Computed values

cesium potassium lithium fluoride (Cs2K3LiF6) (C2, no. 5) by r2SCAN → mean K-site bond distance (CN = 5) 2.545 angstrom